First-principles data

a free-standing (111) film of 5 cation layers cut from polar orthorhombic (Pca21) Hf0.5Zr0.5O2, polar axis c, Hf and Zr in alternate planes, with 3 H2O taken up on each face per 45 Å² cell; one-shot HSE06 on r²SCAN+rVV10 orbitals and geometries (remark: the same calculation in r2SCAN+rVV10 missed its lab check; includes the effect of the field from its faces' net charge); total-energy change on adsorption per H$_2$O added to the pristine slab (negative if stabilizing) -1.123 eV
freestanding polar orthorhombic (Pmn2_1) HfO$_2$ (011) slab with 5 cation layers, indexed on a 3.4 × 5.1 × 3.8 Å cell, with 1 × (OH⁻ added on the positive face and H⁺ added on the negative face) per 43 Å² cell, faces named by its polarization as cut; r²SCAN on r²SCAN+rVV10 geometries (remark: not checked against measurements; the film left that phase as it relaxed, and what it became depends on the search; rough, as the bare film leaves this phase); reaction energy ΔE per +/− charge pair deposited on the surfaces of the adsorbate-free slab, with H$_2$O as reactant (negative if downhill) 0.005 eV
slab model of the orthorhombic Pca21 ZrO$_2$ (011) surface (free-standing, 6 cation layers), P along c, adsorption of 1 OH⁻ on the P+ surface and 1 H⁺ on the P− surface per 38 Å²; HSE06 on r²SCAN+rVV10 geometries (remark: not checked against measurements; rough, as the bare film leaves this phase); reaction energy ΔE per +/− charge pair deposited on the surfaces of the adsorbate-free slab, with H$_2$O as reactant (negative if downhill) -0.355 eV